Calculated properties

Within RPBE//rev-vdW-DF2, scission of surface-bound Al(CH₂CHCH₂)(CH₃)₂ into surface-bound Al(CH₃)₂ and CH₂CHCH₂ on the Al/Co termination of CoAl(110) (remark: this method puts whole depositions too far uphill; a bond is so stretched that an adsorbate may be little more than its pieces) is found to have a reaction energy relative to isolated adsorbed species, without coadsorbate interactions of -0.12 eV.
the gas-phase dissociative electron attachment e⁻ + GaMe3(OH2) → GaMe2(OH2)⁻ (as loosely held pieces) + CH3 was studied in ωB97M-V//ωB97X-D3(BJ) (remark: not checked against measurements), where its 0 K thermochemical threshold energy equals 2.17 eV.
Within DD-RSH-CAM, an As-on-P substitution (As_P) in 3C-GaP is found to have an only stable charge state q of 0.00 e.
An O atom (neighbours Ga at 1.85 Å (which has 4 O), Ga at 1.89 Å (4 O), Zn at 1.93 Å (4 O); 3.27 Å from the defect) at an O vacancy (charge +2; the missing O was bonded to 2 In and 1 Zn; nearest metals In at 2.2 Å, Ga at 2.4 Å, Zn at 2.7 Å, Ga at 3.0 Å and In at 3.0 Å) in glassy InGaZnO₄ was studied in r2SCAN ΔSCF (remark: not checked against measurements; a learned potential made the glass; without the cell's charged background, about 0.2 eV higher per unit of positive charge), where its core-electron binding energy shift ΔCEBE of O 1s from the O mean in the defect-free film equals 0.15 eV.
Within LAK ΔSCF on r2SCAN geometries, an O atom (neighbours Ga at 1.82 Å (which has 4 O), Ga at 1.84 Å (5 O), Ga at 1.85 Å (4 O)) in amorphous Ga2O3 (defect-free, quenched sample 1) (remark: not checked against measurements; a learned potential made the glass) is found to have a core-electron binding energy shift ΔCEBE of O 1s from the O mean in the defect-free film of 0.49 eV.
Within r2SCAN+rVV10 on rev-vdW-DF2 geometries, an ordered monolayer of the thiol C11H25NS (R-SH → RS* + ½ H2, R = 11-aminoundecyl) on pristine Cu(111) (molecular coverage 5.21 nm⁻², 2 per periodic cell) (remark: not checked against measurements) is found to have a surface work function prior to functionalisation of 4.95 eV.
The etch step (*Ge)(*Si)(*SiH)SiF + HF(g) + H2O(g) → (*Ge)(*Si)SiF2 + *SiH2 + H2O(g) (HF breaking the Si-Si dimer bond, with H2O as the proton's relay; Ge in place of one of the site's Si neighbours) on silicon (100)-(2×1) with a single hydrogen on each dimer atom (1.18 nm² surface cell) was studied in r2SCAN+rVV10, where its lower limit of the imaginary vibrational frequency at the transition state equals 375 cm-1.
the aqueous [NbOCl₂(OH)₃]²⁻ ion (distorted octahedral, S = 0) was studied in ωB97M-V/SMD//B3LYP-D4 with no outer waters, where its lowest Nb–Cl Wiberg bond index equals 0.24, its Nb–Cl Wiberg bond index (highest value) equals 0.47, its Nb–oxo Wiberg bond index equals 1.77, its smallest Wiberg bond order among the Nb–OH bonds equals 0.72 and its largest Wiberg index between niobium and any coordinated OH⁻ equals 0.75.
An O atom (bonded to 3 In; 2.70 Å from the defect) at an O vacancy holding two H (charge 0; as two H on metals; the missing O was bonded to 2 In and 1 Ga; nearest metals In at 1.8 Å, Ga at 2.1 Å, In at 2.4 Å, Ga at 3.1 Å and Zn at 3.4 Å) in amorphous phase of In-Ga-Zn-O with 3:1:2 cation stoichiometry was studied in HSE06 on r2SCAN geometries (remark: such values missed their lab check; a learned potential made the glass; includes a lasting rearrangement of the glass), where its C_Q (e²qQ/h) of ¹⁷O equals 5.57 MHz.
The reaction Ru(chd)(CO)3 → Ru(chd)(CO)2* + CO* (Ru(chd)(CO)3 = tricarbonyl(1,3-cyclohexadiene)ruthenium) at a full inhibitor layer of acetic acid (bound by AcOH → C2H3O2* + ½ H2; 5.6 per nm²), less one molecule per cell, on clean TiN(100) (supercell area 1.78 nm², p_gas = 10 Pa) was studied in transition-state theory on rev-vdW-DF2//r2SCAN+rVV10 (remark: not checked against measurements; from a constrained structure, not a true saddle; its electronic state is in doubt; with estimated vibrations), where its log10 of the backward rate constant (s⁻¹) at 250 °C equals 6.9.
a (001)-oriented ferroelectric BaTiO₃ film (P4mm) sandwiched between short-circuited ruthenium-terminated RuAl(001) electrodes (17 cation planes thick, ending in BaO, CsCl-type RuAl strained to fit the film, abrupt single-domain model, at the interface that the polarization points toward) was studied in r2SCAN+rVV10 (remark: not checked against measurements; the electrode is strained by up to 5.9%), where its areal density of O(film)–Ru(electrode) contacts equals 6.4 per nm², its shortest O(film)–Ru(electrode) distance equals 2.36 Å, its average O(film)–Ru(electrode) contact distance equals 2.36 Å, its areal density of Ba(film)–Ru(electrode) contacts equals 31.8 per nm², its shortest Ba(film)–Ru(electrode) distance equals 2.67 Å and its average Ba(film)–Ru(electrode) contact distance equals 3.48 Å.
Within PBE0-D3(BJ)//ωB97X-D3(BJ), gaseous Al(iPr)Cl2 (name: dichloro(isopropyl)aluminium) (remark: not checked against measurements) is found to have an EA_adiab of 0.98 eV and an anion VDE of 2.00 eV.
Within ωB97X-D3(BJ), gaseous Nb(NtBu)(NEt2)2⁻ (singlet, anion of: (tert-butylimido)bis(diethylamido)niobium) is found to have a charge on the Nb atom from Hirshfeld population analysis (HPA) of 0.31 e, a tert-butylimide ligand charge (Hirshfeld) of -0.55 e and a Hirshfeld charge on each diethylamido ligand of -0.37 e.
H in an interstitial position (Hᵢ) in zinc-blende GeSi (ordered alloy, total magnetic moment 1 μB for q = 0 and 0 μB for q = -1) was studied in HSE06 (remark: one charge is never the lowest (negative U); such energies were too low in their lab check), where its vertical luminescence energy for conduction-band electron capture, initial defect charge 0 equals 0.78 eV, its E_abs for electron photoemission to the conduction band from q = -1 (vertical) equals 1.01 eV, its vertical transition energy for radiative hole capture, initial charge state -1 equals 0.08 eV and its optical ionization energy (vertical) for hole detrapping from charge 0 equals 0.31 eV.
β-Ga2O3 (C2/m) with Zr on 2.5% of the Ga sites (9.5×10²⁰ cm⁻³) (periodic array of neutral dopants, site beside 6 O, at the undoped r2SCAN lattice, no spin-orbit coupling) was studied in HSE06 on r2SCAN geometries (remark: this method missed its lab check), where its EF − EV equals 5.173 eV, its increase in the optical absorption threshold energy equals 1.036 eV, its electron Drude effective mass equals 0.413 m_0 and its unscreened Drude plasma energy equals 1.78 eV.
A Fe-on-Ti substitution (Fe_Ti) in rutile (O₂Ti) (charge +2, spin 2, about Cs symmetry, nucleus: Ti with 6 O at 1.86 to 2.08 Å, 2.98 Å from the atom with the most spin) was studied in PBEsol on HSE06 geometries, where its local spin population from Voronoi analysis equals 0.005 electrons.
N_C at the Si-core Lomer edge dislocation in CSi (#216) (Burgers vector 1/2⟨110⟩, line along ⟨110⟩, glide plane (001), core structure: 5/7 ring, one defect per 12.3 Å of line) was studied in r2SCAN (remark: this method missed its lab check in Si; the crystal between the cell's cores is strongly sheared), where its Eb to the dislocation (q = +1, Eb > 0 attractive) equals 0.62 eV.
Within transition-state theory on r2SCAN+rVV10, tetrakis(dimethylamido)hafnium adsorbed on a full inhibitor layer of pyridine (bound by pyridine → C5H4N* + ½ H2; 4.6 per nm²) on bare Mo(110) (1.54 nm² cell, gas at 10 Pa) (remark: not checked against measurements; with estimated vibrations) is found to have a common logarithm of the fraction of sites occupied by the intact molecule at equilibrium at 250 °C, disregarding reactions of -9.4.
Within HSE06, W in an interstitial position (Wᵢ) in sapphire (Al₂O₃) (charge +1, spin 1/2, about Ci symmetry, nucleus: Al with 6 O at 1.83 to 2.01 Å, 2.86 Å from the atom with the most spin, mean of 2 alike) (remark: the isotropic part lacks core polarization) is found to have a smallest-magnitude principal component of A(²⁷Al) of 6.70 MHz, an intermediate-magnitude principal value of the ²⁷Al hyperfine tensor of 7.07 MHz and a principal ²⁷Al hyperfine coupling of largest magnitude of 8.43 MHz.
Cl in an interstitial position (Clᵢ) in cubic O₃Y₂ (chemical potentials referenced to the elemental phases) was studied in HSE06 (remark: a lower state may be missing; the guest may have taken a host atom's site; not checked against measurements), where its defect formation energy at mid-gap equals 0.94 eV, its defect charge state q (EF at midgap) equals -1 e, its formation energy (charge +1, Fermi level at VBM) equals 0.70 eV and its formation energy (charge -1, Fermi level at VBM) equals 3.77 eV.
GaN (wurtzite), Zn content 12.5% and Mo content 4.17% of cation sites (fully relaxed, one Ga₄₀Zn₆Mo₂N₄₈ SQS, uniform switching through the layered hexagonal (P6_3/mmc) structure) was studied in r2SCAN (remark: the same calculation in r2SCAN+rVV10 missed its lab check; real films switch at far lower fields), where its intrinsic coercive field for forward switching, from the steepest slope of the energy path equals 29.8 MV/cm and its intrinsic switching field from the maximum slope of the energy path, backward equals 30.4 MV/cm.
Within ωB97M-V//r2SCAN+rVV10, the reaction Hf(NEtMe)4 → HfC12H32N4(H)* (in which the surface's O-H bond parts, with what it took from the surface in brackets; Hf(NEtMe)4 = tetrakis(ethylmethylamido)hafnium) at a full inhibitor layer of (dimethylamino)trimethylsilane (bound by SiMe3(NMe2) + H* → SiC3H9* + C2H7N; 2.5 per nm²), less one molecule per cell, on amorphous HfO₂ film surface with an areal OH density of 6.7/nm² (1.19 nm² supercell) (remark: not checked against measurements; one patch of a glass that a learned potential made) is found to have a saddle-point energy relative to the isolated reactants of -0.48 eV and an inhibitor-induced shift in transition-state energy (inhibited minus uninhibited surface, each at its best site) of 1.17 eV.
Within transition-state theory on optB88-vdW//r2SCAN+rVV10, HCOOH adsorbed on amorphous SiO₂ film surface with an areal OH density of 4.1/nm² (supercell area 1.45 nm², p_gas = 10 Pa) (remark: not checked against measurements; one patch of a glass that a learned potential made; the slab has a lower form) is found to have a common logarithm of the fraction of sites occupied by the intact molecule at equilibrium at 250 °C, disregarding reactions of -4.8.
A free-standing 0.78 nm thick (111) film of RuAl (Pm-3m) (9 atomic layers, both faces Al-terminated, with 6.5 Cl atoms/nm² adsorbed in an ordered layer on the top face) was studied in PBEsol on rescaled r2SCAN geometries, where its density of states at the Fermi energy per conductor atom equals 0.558 states/(eV atom).
anatase TiO2 with 1 Hf for Ti in 8 formula units ((001) film at +2% biaxial strain, space group P2) was studied in r2SCAN+rVV10 (remark: not checked against measurements), where its average Ti bond length equals 1.959 Å, its minimum first-shell bond length R_min of Ti equals 1.878 Å, its effective coordination number of Ti equals 5.9, its maximum displacement d_max of Ti from its ideal site equals 0.13 Å, its average Hf bond length equals 2.061 Å and its minimum first-shell bond length R_min of Hf equals 2.046 Å.
Within rev-vdW-DF2 on r2SCAN+rVV10 geometries, one Pt atom on free-standing pristine graphene (remark: the same calculation in r2SCAN+rVV10 missed its lab check) is found to have a binding energy at the global-minimum site with respect to the free atom, positive if bound of 1.86 eV and an ETS (through-sheet penetration, free atom = 0) of 6.80 eV.
Within r2SCAN, an O atom (bonded to 2 In, 1 Ga and 1 Zn at 1.89 to 2.44 Å) in amorphous phase of In-Ga-Zn-O with 5:1:6 cation stoichiometry (defect-free, melt-quenched sample 1) (remark: such values missed their lab check; a learned potential made the glass) is found to have a C_Q (e²qQ/h) of ¹⁷O of -2.92 MHz and a quadrupolar asymmetry parameter ηQ of 0.63.
Within optB88-vdW//rev-vdW-DF2, SiH2Cl adsorbed on Ni/Si-terminated NiSi(111) precovered with 2.6 Si per nm² (1.16 nm² cell) (remark: the same calculation in rev-vdW-DF2 missed its lab check on clean surfaces) is found to have a formation energy relative to SiH₄(g), HCl(g) and H₂(g) of -1.53 eV and a ΔΔE_ads vs. clean surface (positive = weaker binding) of 0.30 eV.
Within B3LYP-D4/C-PCM, aqueous [AlF2(H2O)3-OH2]⁺ (unreacted, with the bond to be attacked shown as a dash) is found to have an Al–O(leaving group) distance of 1.964 Å.
Within r2SCAN+rVV10, a free-standing (111) film of 5 cation layers cut from polar orthorhombic (Pca21) Hf0.5Zr0.5O2 (polar axis c, Hf and Zr in alternate planes, in-plane lattice relaxed, with areas as cut, with 1 × (OH⁻ added on the positive face and H⁺ added on the negative face) per 45 Å² cell) (remark: not checked against measurements) is found to have an average bond length in cation layer 1 from the positive polar surface of 2.136 Å, an average bond length in cation layer 2 from the positive polar surface of 2.132 Å, an average bond length in cation layer 3 from the positive polar surface of 2.130 Å, an average bond length in cation layer 4 from the positive polar surface of 2.129 Å and an average bond length in cation layer 5 from the positive polar surface of 2.108 Å.
a substrate-free ZrO₂ film 6 cation layers thick, cut parallel to the (101) plane of the tetragonal P42/nmc crystal (bare slab, Y-doped in the central layers, 2 Zr replaced and 1 O removed per 45 Å² cell, indexed to a 3.6 × 3.6 × 5.2 Å cell) was studied in r2SCAN+rVV10 (remark: not checked against measurements; the doped film is only metastable), where its ECN_av(Y) equals 7.6, its average Y bond length equals 2.327 Å, its mean QTAIM charge of Y equals 2.26 e, its d_min(Y–Y) equals 3.58 Å, its distance from the O vacancy to the nearest Y atom equals 4.04 Å and its average bond vector change in regions remote from the dopants equals 0.12 Å.
the gas-phase dissociative electron attachment e⁻ + Zr(NH2)3(NMe2) → Zr(NH2)3⁻ + NMe2 was studied in PBE0-D3(BJ)//ωB97X-D3(BJ) (remark: not checked against measurements), where its 0 K thermochemical threshold energy equals 3.55 eV.